* AlInAsSb (No. 25), on the lattice of AlInPSb: HSEsol theoretical E_g^dir 0.979 eV
* Pb2Si3C5 (No. 160): DFT (PBE) theoretical band gap 0.30 eV
* B20 cobalt monosilicide, +2.4% biaxial strain in the (001) plane: MACE-MPA-0 (machine-learned potential) frequency of the lowest Γ-point optical mode (negative values denote imaginary frequencies) 148.4 cm⁻¹
* HoCoCd2Ga3 (P-4m2): MACE-MPA-0 (machine-learned potential) atomic volume 19.5 A^3/atom